{"formula": "NaSCN", "sg": "Pnma, No. 62", "measured": "formation enthalpy -41.73 kcal/mol (thiocyanate, 298 K)", "xc": "the RPA on formation and cohesion (on r2SCAN's orbitals)", "cohesive energy by the RPA [eV per atom]": 4.36, "formation energy by the RPA [eV per atom]": -0.45}
{"formula": "GaFeMn", "sg": "Pnma, No. 62", "case": "(010) surface plane", "xc": "DFT (r2SCAN)", "work function [eV]": 4.4}
{"formula": "CrAl₃O₆", "sg": "R3, No. 146", "xc": "DFT (r2SCAN)", "density [g/cm³]": 4.32, "energy above competing phases [meV/atom]": 21, "cohesive energy [eV/atom]": 6.20}
{"formula": "ordered Zr₀.₇₅Ti₀.₂₅N", "sg": "R-3m, No. 166", "case": "(01-15) surface plane", "xc": "DFT (PBEsol)", "surface energy [J/m2]": 2.0}